Calculated properties

Compound & System & Functional & Remark & Result \\
\hline
the reaction NH2NH* → NH2* + NH* on Rh(100) & - & optB88-vdW//rev-vdW-DF2 & not checked against measurements & reaction energy (each species adsorbed separately) -1.62 eV \\
amorphous silicon oxycarbide with 9% C and no H (modelled as Si42C10O64) & reaction Si-O + CH3OH → Si-OCH3 + H-O of one molecule with one Si-O bond, at one 1.67 Å bond picked as typical, with the attacked Si bonded to 3 O and 1 C, and the leaving O to 2 Si at an angle of 131° to the bond & r2SCAN+rVV10 & this method missed its lab check on reaction energies; the glass is a bond-switching model & reaction energy (from the free gas and the empty glass, negative if favourable) 0.43 eV \\